Simulation summary

Q: What does DFT (PBEsol) give for YMoB4 (space group P6/mmm, No. 191)?
A: The calculated E_gap is 0.00 eV.
Experiment gives YMoB4 (Pbam) a band gap of 0.28 eV (resistivity vs temperature).